crystal, symmetry, system, method, remark, result
cubic TaC, "Fm-3m, cubic", Bi_C center, r2SCAN meta-GGA, -, "Bi Bader charge -0.76 e; Bi site moment, m(Bi) 0 μB; trace of the relaxation volume tensor 23.5 Å³; nearest Bi–Ta separation 2.56 angstrom; nearest Bi–C separation 3.17 angstrom"
Bi at an W site in a-W50Si20N30, -, mean over sites, r2SCAN meta-GGA, a learned potential made the glass, "net Bader charge of Bi 0.41 e; Bader volume of Bi 20.8 Å³; magnetic moment of the bismuth atom, m(Bi) 0 μB; distance from Bi to its nearest neighbor 2.49 angstrom"
A-type La2O3, -, "Bi_La center, charge +2, on the O site with 4 La at 2.37 to 2.45 Å, atom: Bi with 6 O at 2.12 to 2.21 Å, part of the defect", r2SCAN meta-GGA, -, ground-state partial charge on bismuth from Bader analysis 2.43 e